Calculated properties

Crystal	Space group	Method	Volume [Å³/atom]
Ag₂Br₄Cl	C2/m, #12	r²SCAN+rVV10	27.6
Zr3FeIr2Ga2Al	Cm	DFT-r2SCAN	16.8